1. the reaction CH3CH(CH3)OH* → CH3CH(CH2)OH* + H* on Ru(0001) precovered with 2.5 acac per nm², 1.59 nm² cell, acac: acetylacetonate: harmonic transition-state theory on r²SCAN+rVV10//rev-vdW-DF2 (remark: the same calculation in rev-vdW-DF2 missed its lab check on clean surfaces' barriers; any barrier to entering the layer is left out; may be too fast, as any rise to the separated fragments isn't counted) log₁₀ of the reaction probability per gas-surface collision at 300 °C, without blocking by the layer -3.9
2. reaction Rh(EtCp)(chd)* → Rh(cyclo[CH2CHCHCHCHCH])(EtCp)* + H* on Rh(111) precovered with 7.6 O per nm², 1.57 nm² cell, chd: 1,3-cyclohexadiene: harmonic transition-state theory on optB88-vdW//rev-vdW-DF2 (remark: the same calculation in rev-vdW-DF2 missed its lab check on clean surfaces' barriers; the layer has a lower arrangement that the search missed; counts from the reactant's rearranged layer; the top may be too high, as its layer is in a higher form than the reactant's; the search may have missed a lower arrangement of the layer; any barrier to entering the layer is left out; may be too fast, as any rise to the separated fragments isn't counted) log₁₀ of the reaction probability per gas-surface collision at 300 °C, without blocking by the layer 0.0
3. reaction AlH3(N(CH3)3)* → AlH3* + N(CH3)3* on Al-terminated γ-TiAl(110) precovered with 19.0 Ti per nm², 1.37 nm² cell: harmonic transition-state theory on rev-vdW-DF2 (remark: this method missed its lab check on clean surfaces' barriers; the surface itself rearranges; the layer rearranges into a lower form than its reference; may be too fast, as any rise to the separated fragments isn't counted) log10 of the probability of reaction per surface impingement from the gas at 300 °C 0.0
4. Si₃H₈* → SiH₃SiH₂SiH₂* + H* on the Si-terminated tetragonal MoSi₂(112) surface with 9.7 CO/nm² preadsorbed, 1.24 nm² cell: harmonic transition-state theory on optB88-vdW//rev-vdW-DF2 (remark: the same calculation in rev-vdW-DF2 missed its lab check on clean surfaces' barriers; the layer has a lower arrangement that the search missed; the surface itself rearranges; counts from the reactant's rearranged layer; the top may be too high, as its layer is in a higher form than the reactant's; may include a further rebuilding of the surface; any barrier to entering the layer is left out) log₁₀ of the reaction probability per gas-surface collision at 300 °C, without blocking by the layer -14.8
5. the reaction SiH3CH3* → SiH2CH3* + H* on Ru/Si-terminated CsCl-type RuSi(110) precovered with 13.4 O per nm², 0.97 nm² cell: harmonic transition-state theory on optB88-vdW//rev-vdW-DF2 (remark: the same calculation in rev-vdW-DF2 missed its lab check on clean surfaces' barriers; the layer has a lower arrangement that the search missed; the surface itself rearranges; counts from the reactant's rearranged layer; the top may be too high, as its layer is in a higher form than the reactant's; may include a further rebuilding of the surface; the barrier may be too low, as DFT didn't follow the whole path) log₁₀ of the reaction probability per gas-surface collision at 300 °C, without blocking by the layer -13.2
6. surface reaction AlI₃(ads) → AlI₂(ads) + I(ads) on Al/Ir-terminated IrAl(110) with 15.6 Ir adatoms per nm², 1.02 nm² cell: harmonic transition-state theory on r²SCAN+rVV10//rev-vdW-DF2 (remark: the same calculation in rev-vdW-DF2 missed its lab check on clean surfaces' barriers; may be too fast, as any rise to the separated fragments isn't counted) log10 of the probability of reaction per surface impingement from the gas at 300 °C 0.0
7. the reaction Si2H6* → 2 SiH3* on Ir(111) precovered with 3.1 acac per nm², 1.61 nm² cell, acac: acetylacetonate: harmonic transition-state theory on RPBE//rev-vdW-DF2 (remark: the layer has a lower arrangement that the search missed; the layer rearranges into a higher form than its reference, and a lower one may exist; the search may have missed a lower arrangement of the layer; the path may rise further; any barrier to entering the layer is left out; only an estimate, as no saddle converged) log₁₀ of the reaction probability per gas-surface collision at 300 °C, without blocking by the layer -20.1
8. reaction Cu(hfac)(cod)* → Cu(hfac)* + cod* on Al-terminated θ-CuAl2(001) precovered with 1.6 CH3CH(CH2)CH3 per nm², 1.83 nm² cell, cod: 1,5-cyclooctadiene, hfac: hexafluoroacetylacetonate: harmonic transition-state theory on rev-vdW-DF2 (remark: this method missed its lab check on clean surfaces' barriers; the layer has a lower arrangement that the search missed; the saddle has no imaginary mode on a rigid slab; the surface itself rearranges; the layer rearranges into a lower form than its reference; may be too fast, as any rise to the separated fragments isn't counted; further bonds break past the saddle) log₁₀ of the reaction probability per gas-surface collision at 300 °C, without blocking by the layer 0.0
9. the reaction SiH3N(CH3)2* → SiH2N(CH3)2* + H* on Si-terminated C54-TiSi2(111) precovered with 8.8 Br per nm², 1.36 nm² cell: harmonic transition-state theory on r²SCAN+rVV10//rev-vdW-DF2 (remark: the same calculation in rev-vdW-DF2 missed its lab check on clean surfaces' barriers; the layer has a lower arrangement that the search missed; the surface itself rearranges; the search may have missed a lower arrangement of the layer; may include a further rebuilding of the surface; the layer is metastable; may be too fast, as any rise to the separated fragments isn't counted) log₁₀ of the reaction probability per gas-surface collision at 300 °C, without blocking by the layer -14.3
10. *MoCl₄ → *MoCl₃ + *Cl on NH*-precovered Mo(321), 12.6 NH* nm⁻², 1.11 nm² cell: harmonic transition-state theory on r²SCAN+rVV10//rev-vdW-DF2 (remark: the same calculation in rev-vdW-DF2 missed its lab check on clean surfaces' barriers; any barrier to entering the layer is left out; may be too fast, as any rise to the separated fragments isn't counted) log₁₀ of the reaction probability per gas-surface collision at 300 °C, without blocking by the layer 0.0
11. elementary step SiH₄* → SiH₃* + H* on the Si termination of NbSi₂(10-12) at 16.3 nm⁻² F precoverage, 1.53 nm² cell: harmonic transition-state theory on r²SCAN+rVV10//rev-vdW-DF2 (remark: the same calculation in rev-vdW-DF2 missed its lab check on clean surfaces' barriers; the layer has a lower arrangement that the search missed; the surface itself rearranges; the layer rearranges into a higher form than its reference, and a lower one may exist; may include a further rebuilding of the surface) log₁₀ of the reaction probability per gas-surface collision at 300 °C, without blocking by the layer -14.5
12. the reaction ScCp3* → Sc(cyclo[CCHCHCHCH])Cp2* + H* on Al/Sc-terminated Al3Sc(111) precovered with 2.5 (Cp) per nm², 2.03 nm² cell: harmonic transition-state theory on r²SCAN+rVV10//rev-vdW-DF2 (remark: the same calculation in rev-vdW-DF2 missed its lab check on clean surfaces' barriers; the surface itself rearranges; any barrier to entering the layer is left out; only an estimate, as no saddle converged; may be too fast, as any rise to the separated fragments isn't counted) log₁₀ of the reaction probability per gas-surface collision at 300 °C, without blocking by the layer -3.8
13. the reaction Al(CH3CH(CH2)CH3)2(Cp)* → Al(CH3CH(CH2)CH3)(Cp)* + CH3CH(CH2)CH3* on Al-terminated NiAl(100): harmonic transition-state theory on optB88-vdW//rev-vdW-DF2 (remark: the same calculation in rev-vdW-DF2 missed its lab check on barriers) log10 of the probability of reaction per surface impingement from the gas at 300 °C 0.0
14. HCl* → Cl* + H* bond scission on Si-terminated PtSi (011), axes labelled b < a < c, pre-covered with 7.6 Pt nm⁻², 1.58 nm² cell: harmonic transition-state theory on RPBE//rev-vdW-DF2 (remark: the layer has a lower arrangement that the search missed; the saddle has no imaginary mode on a rigid slab) log10 of the probability of reaction per surface impingement from the gas at 300 °C -4.0
15. SiH₃N(CH₃)₂* → N(CH₃)₂* + SiH₃* step on a mixed Ni/Si-terminated NiSi(111) slab carrying 2.6 co-adsorbed PF₃ per nm², 1.16 nm² cell: harmonic transition-state theory on rev-vdW-DF2 (remark: this method missed its lab check on clean surfaces' barriers; the saddle has no imaginary mode on a rigid slab; the layer rearranges into a higher form than its reference, and a lower one may exist; may be too fast, as any rise to the separated fragments isn't counted) log₁₀ of the reaction probability per gas-surface collision at 300 °C, without blocking by the layer 0.0
16. reaction Rh(CH2CHCH2)(CO)2* → Rh(CO)2* + CH2CHCH2* on Si-terminated MnP-type RhSi(011) (axes b < a < c) precovered with 7.6 Cl per nm², 1.58 nm² cell: harmonic transition-state theory on rev-vdW-DF2 (remark: this method missed its lab check on clean surfaces' barriers; the barrier may be too high, as the path starts above the reactants' lowest state; the layer rearranges into a higher form than its reference, and a lower one may exist; may be too fast, as any rise to the separated fragments isn't counted) log₁₀ of the reaction probability per gas-surface collision at 300 °C, without blocking by the layer -2.3